DFT results

Y2Cu2Te in P-6m2, Cu-site Mn (Mn_Cu) (site 2 of 2), Mn doping level: 12.5%; HISS (remark: doubtful); total magnetization of the cell: 6.077 Bohr magnetons
IrRhCo2 in I-4m2, (100) surface, 7.2 Å thick film; r2SCAN meta-GGA; total magnetic moment per atom: 1.4 μB per atom
Mg7Sn in I4/mmm, (100) surface, 4.5 Å thick film; BEEF-vdW; work function: 3.9 eV
CaMgP in I4/mmm; TASK; conduction-band effective mass: 0.71 m_0
ZnTiF6 in R-3, Zn-site Cd (Cd_Zn), 1 of 4 replaced; DFT (PBEsol); theoretical largest eigenvalue gap in the neighborhood of the Fermi level: 4.362 eV; theoretical energy of the lowest unoccupied state relative to the highest occupied state: 4.362 eV
Nb2WTiO8 in Cmmm, (010) surface, 10.3 Å film; DFT (PBEsol); density of states within about 0.2 eV of the Fermi energy: 0.522 states/eV per atom
Hf4NiSi in P4/mcc; r2SCAN meta-GGA; density of states within about 0.4 eV of the Fermi energy: 0.884 states/eV per atom
Pt2Ni2Cu2Al9 in P-3m1, Ga substituting for Al (next to 6 Ni), 1 in 27; r2SCAN meta-GGA; density of states within about 0.4 eV of the Fermi energy: 0.197 states/eV per atom